Simulation summary

Task: estimate the transition-state theory on r2SCAN+rVV10 result for the reaction Si-N + HCl → Si-Cl + H-N of one molecule with one Si-N bond in amorphous phase of Si₂N₂O (one representative scissile bond of 1.76 Å making angles of 134° and 139° at N, first shells: 1 O and 3 N around the attacked Si, 3 Si around the leaving N) (remark: not checked against measurements; a learned potential made the glass; may be several orders of magnitude too high; no tunnelling or back reaction).
Answer: log10 of the reaction rate constant k in s⁻¹ at 25 °C, starting from the molecular precursor state beside the bond 3.9 and lg r at 25 °C (reaction frequency r per bond in s⁻¹, gas uptake equilibrated at 1 bar) -44.1